## clean NiAl(110), Cl atom (bonded to Mo) of intact adsorbed MoCl5, coverage 1.08 per nm²
RPBE ΔSCF on r²SCAN+rVV10 geometries results
remark: its lab check passed, but had no case like this; may be in another magnetic state; a charge-transfer final state, so the main line may lie higher
core-level Cl 2p3/2 binding energy (from the Fermi level, calibrated to one measured line): 196.60 eV

## gas-phase dissociative electron attachment e⁻ + TiCl4(SMe2) → TiCl4⁻ + Me2S
B2GP-PLYP-D3(BJ)//ωB97X-D3(BJ) results
remark: not checked against measurements
thermochemical threshold energy at 0 K: -2.04 eV

## a free-standing (100) film of 8 cation layers cut from polar orthorhombic (Pmn21) HfO2, indexed on a 3.4 × 5.1 × 3.8 Å cell, bare
HSE06 on r²SCAN+rVV10 geometries results
remark: not checked against measurements; the k-mesh can miss a band edge
ionisation energy (mean of both faces): 6.30 eV
electron affinity (mean of both faces): 1.70 eV
calculated band gap (counting any surface states): 4.61 eV

## Ir(CH3C(O)CC(CH3)O)(acac)2 adsorbed on Ir(111) precovered with 15.5 Si per nm², 1.61 nm² cell, acac: acetylacetonate
r²SCAN+rVV10//rev-vdW-DF2 results
remark: the same calculation in rev-vdW-DF2 missed its lab check on clean surfaces; an adsorbed state may be short-lived
formation energy (against Ir(s), CH4(g), H2O(g) and H2(g)): 15.70 eV

## bare W(110), C atom (in CH3; bonded to 3 H, and to 3 W of the surface) of the adsorbed product of the step AlMe3 → AlMe2* + Me*, coverage 0.88 per nm²
RPBE ΔSCF on r²SCAN+rVV10 geometries results
remark: its lab check passed, but had no case like this; the product may have lower forms
core-level C 1s binding energy (from the Fermi level, calibrated to one measured line): 284.58 eV

## aqueous equilibrium [Si(C6H4O2)(OH)3]⁻ + C6H6O2 ⇌ [Si(C6H4O2)2(OH)]⁻ + 2 H2O, ligand, in any protonation state: catecholate
r²SCAN-D4/SMD//B3LYP-D4 with no outer waters results
remark: not checked against measurements, and ωB97M-V/SMD's mean absolute error on binding constants is 8.1 log units
log10 of the equilibrium constant at 25 °C: 4.2

## gas-phase DEA pathway from SiOCl(OH) to the fragment anion OH⁻ and its neutral counterpart SiOCl
PBE0-D3(BJ)//ωB97X-D3(BJ) results
remark: not checked against measurements
thermochemical threshold energy at 0 K: 3.47 eV

## normal As-As bond close to the interface between Al2O3 and the As-terminated In0.5Ga0.5As(001) surface, 1.2 Å into the In0.5Ga0.5As from interface 1, the upper As-terminated (001) face of In0.5Ga0.5As against Al2O3, total charge +1, reaction: among the atoms of As-H-As, a step that breaks As-As and As-H and forms As-As, O-H and Al-O
HSE06 + transition-state theory with a kT/h prefactor results
remark: one path at one site in one model; a more direct path may be much lower; more than one step, with one saddle converged; not checked against measurements
log10 of the zero-point-corrected forward rate per second (at 125 °C): -16.2
log10 of the zero-point-corrected forward rate per second (at 400 °C): -4.1

## the gas-phase oxidative addition Mo(CH2CHCH2)Cp(CO) + HI → MoH(CH2CHCH2)CpI(CO)
ωB97X-D3(BJ) results
reaction entropy at 298 K and 1 bar: -160.0 J/(mol K)
zero-point contribution to the reaction enthalpy: 15.4 kJ/mol

## ring-opening reaction of cyclo[CH(O)CHCHCHCH]* to adsorbed CHCHCHCHCHO over Ru(0001)
RPBE//rev-vdW-DF2 results
remark: not checked against measurements
reaction energy (each species adsorbed separately): -0.43 eV

## gas-phase reaction Ti(NMe2)3(OSiH3) → Ti(NMe2)3 + OSiH3
ωB97M-V//PBE0-D3(BJ) results
remark: not checked against measurements; unsure, as CCSD(T) disagrees
bond dissociation enthalpy at 298 K: 505.6 kJ/mol
Gibbs energy of reaction at 298 K and 1 bar: 457 kJ/mol
Gibbs energy of reaction at 500 K and 1 bar: 421 kJ/mol
Gibbs energy of reaction at 700 K and 1 bar: 386 kJ/mol

## gas-phase ligand exchange between TiCl4 and SiH(CH3)3 to form TiHCl3 and SiCl(CH3)3
ωB97X-D3(BJ) results
Ti-Cl distance (reacting bond in the first reactant): 2.16 Å
Ti-Cl Mayer bond order (reacting bond in the first reactant): 1.20
Hirshfeld charge on the Ti in the first reactant: 0.42 e
Si-H distance (reacting bond in the second reactant): 1.49 Å
Si-H Mayer bond order (reacting bond in the second reactant): 0.94
Hirshfeld charge on the Si in the second reactant: 0.36 e

## HCl adsorption on Si(100)-2×1 with a single F on each atom of every dimer, coverage 0.85 per nm², intact
r²SCAN+rVV10 results
deformation energy of the surface: 0.06 eV
deformation energy of the adsorbate: 0.00 eV
interaction energy of the deformed adsorbate and surface: -0.30 eV
nonlocal dispersion term of the adsorption energy: -0.15 eV
zero-point energy change on adsorption: 0.05 eV
highest harmonic wavenumber of the adsorbate: 2873 cm-1

## amorphous In2O3, O atom (bonded to 4 In; to 3 In without the defect; 3.78 Å from the defect) at an O vacancy holding two H (charge 0; as two H on metals; the missing O was bonded to 4 In; nearest metals In at 1.8 Å, In at 2.4 Å, In at 2.5 Å, In at 3.1 Å and In at 3.7 Å)
LAK on r²SCAN geometries results
remark: such values missed their lab check; a learned potential made the glass
quadrupole coupling C_Q of ¹⁷O: -1.79 MHz

## free-standing (110) slab of polar orthorhombic (Pca21) Hf0.5Zr0.5O2 with 8 cation layers, polar axis c, Hf and Zr in alternate planes, with 3 NH3 taken up on each face per 37 Å² cell
LDA on r²SCAN+rVV10 geometries results
remark: not checked against measurements
surface energy (mean of both faces, relative to the crystal and free NH3 at 0 K): -0.03 J/m²
energy relative to the bulk monoclinic (P21/c) phase and free NH3 at 0 K: 34.9 meV per cation
energy of the crystal that it was cut from relative to the bulk monoclinic (P21/c) phase: 43.9 meV per cation
energy change from the bare film (per NH3 taken up, negative if favorable): -1.390 eV

## MoH adsorbed on Si-terminated tetragonal MoSi2(112)
rev-vdW-DF2 results
remark: this method missed its lab check
formation energy (against Mo(s) and H2(g)): 0.28 eV